We ran GAM on AgNiPd<sub>3</sub>Sn in R3m (remark: doubtful: the cell and its end members may not have kept one structure) and found that its ΔE<sub>mix</sub> vs. F-43m AgNi<sub>4</sub>Sn and F-43m AgPd<sub>4</sub>Sn is 4.016 meV atom⁻¹.